Computed values

compound  case  functional  remark  result
amorphous SiO2 with 4.1 OH per nm²  reaction MoF6 → MoF5* + F* at a full inhibitor layer of bis(dimethylamino)dimethylsilane (bound by SiMe2(NMe2)2 + H* → SiC4H12N* + C2H7N; 2.1 per nm²), less one molecule per cell,, 1.45 nm² cell  HSE06-D3(BJ)//r2SCAN+rVV10  not checked against measurements; a product has no bond to the surface, and might desorb; one patch of a glass that a learned potential made; the reference layer relaxed to a lower form; the slab has a lower form  reaction energy with the products still adsorbed, referenced to the separated reactants -0.94 eV
H-terminated 4H-SiC(0001)  reaction SiH2(g) + H* → SiH3* (insertion in a surface bond) at a surface Si atom, 0.98 nm² slab cell  ωB97M-V//r2SCAN+rVV10 with a CCSD(T) cluster correction  not checked against measurements; a structure isn't fully relaxed  reaction energy ΔE, separated reactants → product -0.66 eV
bare Pt(111) surface  reaction Hf(NMe2)4 → Hf(NMe2)3* + NMe2* (Hf(NMe2)4 = tetrakis(dimethylamido)hafnium), lateral cell area: 1.07 nm²  RPBE//r2SCAN+rVV10  not checked against measurements; its electronic state is in doubt  E(adsorbed products) − E(separated reactants), with the surface annealed 0.39 eV
clean Ge(100)-p(2×2) with buckled dimers  etch step (*Ge)2(*GeCl)GeCl → (*Ge)2GeCl2 + *Ge (Cl moving from its neighbour; once the site has reacted with 1 Cl2), lateral cell area of 1.28 nm²  r2SCAN+rVV10  not checked against measurements; other bonds change too; the product isn't quite the equation's  reaction energy 0.28 eV
surface reaction Al(CH3)3_ads → Al(CH3)2_ads + CH3_ads on RuAl(100), Al termination  -  rev-vdW-DF2  this method puts whole depositions too far uphill  energy of reaction with all species adsorbed separately 0.43 eV
dissociation of adsorbed CH3NH into CH3N* and H* on Si-terminated t-MoSi2(112) (tetragonal)  -  RPBE//rev-vdW-DF2  not checked against measurements  energy of reaction with all species adsorbed separately 0.15 eV
otherwise H-terminated Ge(001)-(2×1) with a top layer of Si  reaction Cl* + H* → HCl(g) (recombinative desorption) at neighbouring atoms of two dimers in one row (Si-Cl and Si-H), 2.56 nm² slab cell  HSE06-D3(BJ)//r2SCAN+rVV10 with a ωB97M-V cluster correction  not checked against measurements; a state with two lone dangling bonds may have a lower, spin-polarized form  reaction energy to the adsorbed products, before desorption 3.19 eV
amorphous InGaZnO4 (6.9 OH/nm²)  etch step HBr(g) → Br (on 1 Ga) + H (on 1 O) (HBr splitting its H-Br bond, starting over Zn and O), lateral cell area of 1.16 nm²  rev-vdW-DF2//r2SCAN+rVV10  not checked against measurements; one patch of a glass that a learned potential made; the surface is metastable, as it has a lower form  ΔE_rxn (separated reactants → product) -1.10 eV
amorphous HfO2 with 6.7 OH per nm²  reaction O-H* + HfCp(NMe2)3 → O-Hf(C5H5)(NMe2)2* + HNMe2 (HfCp(NMe2)3 = (cyclopentadienyl)tris(dimethylamido)hafnium) at a full inhibitor layer of HCOOH (bound by HCOOH + OH* → CHO2* + H2O; 6.7 per nm²), less one molecule per cell,, 1.19 nm² cell  rev-vdW-DF2//r2SCAN+rVV10  not checked against measurements; a surface atom is drawn up, over an unknown barrier; one patch of a glass that a learned potential made; other bonds change too  reaction energy with the products still adsorbed, referenced to the separated reactants -0.70 eV; reaction energy from the separated reactants to the separated products -0.41 eV
reaction C2H4* → 2 CH2* on Si-terminated C54-TiSi2(111)  -  rev-vdW-DF2  not checked against measurements  energy of reaction with all species adsorbed separately 0.24 eV
elementary step CpAl(N(CH3)2)2* → CpAl(N(CH3)2)* + N(CH3)2* over CoAl(110) with mixed Al/Co termination  -  RPBE//rev-vdW-DF2  this method puts whole depositions too far uphill; the program warned about an electronic state  energy of reaction with all species adsorbed separately -0.17 eV
pristine (101) facet of anatase TiO2  etch step *OH + *OH → *O + H2O(g) (H2O forming from OH and a neighbouring OH; once the site has reacted with 2 HF), lateral cell area of 1.16 nm²  HSE06-D3(BJ)//r2SCAN+rVV10  not checked against measurements; other bonds change too; the initial surface may have a lower form  reaction energy to the separated products, at the best site found 0.93 eV